Calculated properties

the gas-phase protolysis WCl2I3 + HI → WClI4 + HCl by ωB97X-D3(BJ) → d(W–I) of the new bond in the first product 2.61 Å, Mayer bond index for the W-I bond formed in the first product 1.19, Hirshfeld charge of W in the first product 0.29 e, newly formed H–Cl bond distance in product 2 1.28 Å, BO_Mayer(H–Cl) of the new bond in product 2 0.99